Calculated properties

Formula; Space group; Method; Energy of formation [eV per atom]
ZrSn2SSe5; P3m1; rVV10; -0.7